Computed values

DFT-r2SCAN predicts that the (001) surface of SnS2 in Fd-3m (10.4 Å film) has an E$_{surf}$ of 0.4 J/m^2.

PET-MAD-S 1.6+D3(BJ) (machine-learned potential) gives H4MgCdO4 in C2/m a volume per atom of 9 A^3/atom.